Q: What does r2SCAN give for the Ni–Pd exchange defect in NiPdAs (P-62m) (charge: 0)?
A: The formation energy of a close antisite pair is 0.35 eV.